ordered InP0.5As0.5 in P4/mmm, #123 / r2SCAN / formation energy -0.12 eV atom⁻¹
magnesium silver tin selenide MgAg2SnSe4 in I-42m, #121 / SevenNet-l3i5 (machine-learned potential) / formation energy -0.49 eV atom⁻¹
Nb3Br8 in P-3m1 / r2SCAN+D3(BJ)-ATM / formation energy -1.30 eV atom⁻¹
MoMnIrSi in F-43m / TM (remark: doubtful: it includes the strain energy of another functional's geometry) / formation energy -0.48 eV atom⁻¹